Calculations on H at the As position (H<sub>As</sub>) in zinc-blende indium arsenide (space group F-43m) (neutral, H relaxed off-center, resembling a vacancy-interstitial pair) with r²SCAN (remark: the host's gap nearly or wholly closes in this functional) yield a smallest eigenvalue of the on-site force-constant matrix of H of 1.1 eV/Å², an on-site force constant of H along the intermediate principal axis of 1.4 eV/Å² and an on-site IFC of H (stiffest axis) of 3.3 eV/Å².